Calculated properties

[LDA] antipolar Pbca phase of HfO2, coherent with the (011) plane of the polar phase at -3% biaxial strain, in its own most stable orientation (remark: not checked against measurements): calculated band-gap energy = 4.29 eV
[PBEsol ΔSCF on r²SCAN geometries] α-Al2O3 (space group R-3c), Mg on Al's site next to interstitial H, charge 0, atom: O with 3 Al at 1.81 to 1.93 Å and 1 Mg at 1.87 Å, 1.9 Å from the defect (remark: such values missed their lab check): O 1s BE shift vs. pristine crystal = -0.42 eV
[RPBE] cobalt atom replacing aluminum at the Σ3 [1-10](111) symmetric tilt grain boundary in NiAl of CsCl type, areal solute density 1/0.57 nm⁻² (remark: not checked against measurements): solute-induced change in the work of separation per solute atom in the Rice-Wang model, lowest-energy site on either fracture surface (negative = embrittling) = -0.21 eV
[r²SCAN molecular dynamics] Si0.5Ge0.5(100)-(2×1), with one H on each dimer atom, then modified (H replaced by F: 3.3 per nm²), recoil ejection of F from the surface, PKA: outermost F with 1 F–Si bond to the surface, E_PKA = 6.813 eV, direction: outward normal, cell: 1.22 nm², temperature: 0 K, one trajectory: maximum restoring force on the F atom = 3.98 eV/Å, vertical distance risen by F at the point of strongest force = 0.45 Å, exit angle relative to the surface normal as the fluorine breaks free = 16 deg, in-plane kinetic energy of F on leaving the surface = 0.07 eV, slab KE as F clears the surface = 0.37 eV, largest displacement of any substrate atom when the fluorine atom breaks free of the surface = 0.47 Å
[PBE0-D3(BJ)] the gas-phase reaction RhH(CO)4 → Rh(CO)4 + H (remark: not checked against measurements): ΔH_298K of reaction = 269.0 kJ mol⁻¹, reaction entropy change, ΔSr, at 298 K and 1 bar = 114 J/(mol K)
[HSE06] O vacancy in the vicinity of the a-SiO2/a-HfO2 interface, within a-SiO2, 3.1 Å beyond interface 1, first shell of 2 Si (remark: one site in one model; a metastable level; this method missed its lab check): (+1/0) charge transition level above the VBM of amorphous SiO2 = 3.11 eV, trap level (+1/0) below EC of a-SiO2 = 4.36 eV
[r²SCAN + Landauer transport] Σ11 (332)[1-10] symmetric tilt grain boundary in rock-salt TaC (remark: this method missed its lab check on pure metals' clean boundaries; a lower structure may exist; may not be converged): resistance–area product (RA) = 1.93 fΩ m², average reflection probability R = 68.6 %, ballistic Landauer conductance per unit area = 0.3560 ×10¹⁵ S/m²
[CCSD(T)//PBE0-D3(BJ)] gas-phase reaction Al(CH3CH(CH2)CH3)2F → AlH(CH3CH(CH2)CH3)F + CH3C(CH2)CH3 (remark: the same calculation in ωB97M-V missed its lab check): ΔH_298K of reaction = 103.9 kJ mol⁻¹
[harmonic transition-state theory on optB88-vdW//rev-vdW-DF2] the reaction Al(N(CH3)2)2I* → Al(N(CH3)2)I* + N(CH3)2* on Al/Sc-terminated Al3Sc(111) (remark: the same calculation in rev-vdW-DF2 missed its lab check on barriers): decadic logarithm of the forward rate coefficient in s⁻¹ at 200 °C = 6.1, decadic logarithm of the forward rate coefficient in s⁻¹ at 300 °C = 7.4, decadic logarithm of the forward rate coefficient in s⁻¹ at 400 °C = 8.2, common logarithm of the rate constant of the back reaction in s⁻¹ per site, at 300 °C and unit coverages = 7.2, log10 γ at 300 °C, γ = reaction probability per gas-surface collision = 0.0
[ωB97X-D3(BJ)] gaseous GaCl(OiPr), name: chloro(isopropoxo)gallium: Hirshfeld charge on Ga = 0.41 e, Hirshfeld charge on Cl = -0.23 e, total Hirshfeld charge of the OCH(CH₃)₂ fragment = -0.18 e, Hirshfeld spin population ρ_spin(Ga) = 0.67, Hirshfeld spin population ρ_spin(Cl) = 0.14, Hirshfeld spin population (Nα − Nβ) of the iPrO moiety = 0.19
[r²SCAN+rVV10] RuAl(110) slab, initially bare, with Br surface coverage of 1.0 atoms per square nanometre, reaction 1/2 Br2(g) → Br(surface), 1.00 nm² surface cell (remark: this method missed its lab check; r2SCAN+rVV10's magnetism here may be an artefact): cumulative average reaction energy up to this coverage, starting from zero = -2.35 eV
[LAK on r²SCAN geometries] amorphous InGaZnO4 (cooled at 3 K/ps), O atom (bonded to 1 In, 1 Ga and 1 Zn at 1.88 to 2.11 Å), defect-free, quenched sample 5 (remark: such values missed their lab check; a learned potential made the glass): ¹⁷O quadrupolar coupling constant C_Q = 3.28 MHz
[ωB97M-V//ωB97X-D3(BJ)] gas-phase dissociative ionization e⁻ + Ta(NtBu)F → Ta(NtBu)⁺ + F + 2 e⁻ (remark: not checked against measurements; spin-contaminated; a ground state's spin is unsure): 0 K thermochemical threshold energy = 13.03 eV
[transition-state theory on rev-vdW-DF2//r²SCAN+rVV10] bare Si(100), with buckled dimers (p(2×2)), PCl3 adsorbed, 1.18 nm² cell, gas at 10 Pa (remark: this method missed its lab check on desorption): log₁₀ of the equilibrium fractional surface coverage of the undissociated molecule at 250 °C, reactions excluded = -4.8
[RPBE] Si dangling bond back-bonded to two Si and one O near the SiO2/Si(001) interface, 1.2 Å into the Si from interface 1, total charge 0, reaction: Si-H + H′2 → Si-H′ + HH′ (remark: one path at one site in one model; the same calculation in HSE06 missed its lab check): initial-state energy relative to the isolated neutral passivated site and gas-phase H2 = 0.09 eV, relative energy of the transition structure (zero: neutral passivated defect alone + gaseous H2) = 2.24 eV, energy of the final state with respect to the neutral passivated site alone and a free H2 molecule = 0.90 eV
[LDA on r²SCAN+rVV10 geometries] (0001)-oriented wurtzite Al0.67Sc0.33N between shorted (111)-oriented platinum electrodes, 8 cation planes thick, ordered alloy with zigzag chains of the rarer cation, fcc Pt strained to fit the film, abrupt single-domain model, with 1/3 H added for each outermost cation at its top interface (remark: not checked against measurements; such voltages were far off in lab checks, mostly with the wrong sign): V_built-in (top-electrode minus bottom-electrode electron barrier, zero electric displacement) = 0.05 V